DFT results

Compound; Space group; System; Theory; Work function [eV]
monoclinic RuNaO2; C2/m; (201)-oriented surface; r2SCAN meta-GGA; 3.0
orthorhombic Be8BaAs2P4; Immm; (017)-oriented surface; r2SCAN+rVV10; 3.8